DFT results

We ran DD-PBE0 on H interstitial in amorphous In-Zn-O (In:Zn = 1:2) (EF at the CBM, referenced to ½H₂) (remark: a learned potential made the glass; the activation energy is too high, to judge by measurements) and found that its standard deviation among samples of the sum E_f(most stable site) + long-range Em, charge +1 is 0.12 eV. We ran HISS on V_O in a-In-Ga-Zn-O (In:Ga:Zn = 1:3:2) (EF at the CBM, referenced to ½O₂) (remark: a learned potential made the glass; not checked against measurements) and found that its standard deviation among samples of the sum E_f(most stable site) + long-range Em, charge +2 is 0.18 eV. When an O vacancy in amorphous In-Ga-Zn oxide (In:Ga:Zn = 3:1:1) (Fermi level at the conduction band minimum, against ½O2) is calculated with DD-PBE0 (remark: a learned potential made the glass; not checked against measurements), the standard deviation among samples of the sum E_f(most stable site) + long-range Em, charge +2 is 0.32 eV.